{"compound": "CsRb2Ag2GaSeS3", "space_group": "#14", "method": "r2SCAN meta-GGA", "formation energy [eV per atom]": -0.97}